First-principles data

According to transition-state theory on rev-vdW-DF2//r²SCAN+rVV10, the ligand transfer F* + SiBr4 → Br* + SiFBr3, which hands Br to a top Hf atom (originally bonded to 5 F and 1 O) on amorphous HfO2 surface with an F coverage of 6.7 nm⁻² (surface unit cell of 1.19 nm²) (remark: r2SCAN+rVV10 missed its lab check on barriers; a higher saddle may lie on the way; one patch of a glass that a learned potential made; the barrier may be largely the molecule's release from another site; the surface is metastable, as it has a lower form) has a lg(r/s⁻¹) per free surface site at 150 °C, starting from the gas at a pressure of 1 Torr of -4.2, a lg(r/s⁻¹) per free surface site at 250 °C, starting from the gas at a pressure of 1 Torr of -3.4, a lg(r/s⁻¹) per free surface site at 350 °C, starting from the gas at a pressure of 1 Torr of -2.9, a log10 of the rate coefficient in s⁻¹ for crossing the activation barrier from the adsorbed state, 150 °C of 1.5, a log10 of the rate coefficient in s⁻¹ for crossing the activation barrier from the adsorbed state, 250 °C of 3.5 and a log10 of the rate coefficient in s⁻¹ for crossing the activation barrier from the adsorbed state, 350 °C of 4.8. At the LAK + Landauer transport level, asymmetric coincidence boundary in fcc Rh (Σ27, 35.4°, (1 -4 1)∥(-11 -4 5)) with an C interstitial (site ranked 92 of 129 by stability with a machine-learned interatomic potential (1 = most stable), 1.09 solute atoms/nm²) (remark: the same calculation in r2SCAN missed its lab check on pure metals' clean boundaries) shows an impurity-induced excess boundary resistance (resistance × area) of 0.027 fΩ m², a resistance–area product (RA) of 0.460 fΩ m², a mean electron reflectance with the (1 -4 1) grain as the incident side of 52.5 %, a mean electron reflectance with the (-11 -4 5) grain as the incident side of 52.0 % and a specific Landauer conductance (per unit area) of 1.136 ×10¹⁵ S/m².